crystal, system, method, remark, result
amorphous Si3N4 with 4.3 NH2 and 4.3 NH per nm², "full inhibitor layer of trimethoxy(phenyl)silane (bound by SiPh(OMe)3 + H* → SiC8H11O2* + CH4O), 1.16 nm² cell, 1.7 molecules per nm²", r2SCAN+rVV10, one patch of a glass that a learned potential made; the slab has a lower form; this layer may not form, mean length of the Si-N bonds to the surface 1.69 Å; mean Bader charge of a molecule's largest adsorbed fragment 0.76 e; change in the cell's dipole moment from the uninhibited surface (positive if its positive end points outward) 0.05 e Å
clean (100) surface of TiN, "inhibitor layer of bis(dimethylamino)dimethylsilane (bound by SiMe2(NMe2)2 → SiC4H12N* + C2H6N*), 0.6 molecules per nm² in a 1.78 nm² surface cell", r2SCAN+rVV10, -, mean length of the Si-N bonds to the surface 1.73 Å; mean length of the N-Ti bonds to the surface 2.34 Å; mean Bader charge of a molecule's largest adsorbed fragment 0.75 e; change in the cell's dipole moment from the uninhibited surface (positive if its positive end points outward) 0.24 e Å